DFT-HSE06 predicts that migration of the chlorine vacancy in rock-salt rubidium chloride (1+ charge state) has a barrier height for a single migration step of 4.68 Å (shortest jump length) of 0.62 eV.
CCSD(T) embedded in RPA+ predicts that interstitial phosphorus diffusion in rutile germanium(IV) oxide (5+ charge state) (remark: r2SCAN's barrier changed by +0.40 eV from the smaller supercell to the larger, so it may not be converged in the cell's size; r2SCAN's value in the smaller cell, where this and the later corrections are taken, differs from the larger cell's by 0.40 eV; this method missed its lab check) has a barrier height for migration in the [0 0 1] direction of 1.72 eV.
DFT-HSE06 gives Mo migration by the interstitial mechanism in Al2O3 [C2/m] (θ-phase, charge +2, unpaired electrons: 2) a ΔEm ([0 1 0] direction) of 0.94 eV.
DFT-HSE06 predicts that interstitial oxygen diffusion in hexagonal boron nitride (neutral charge state) has an energy barrier for migration within the (0 0 1) plane of 0.87 eV.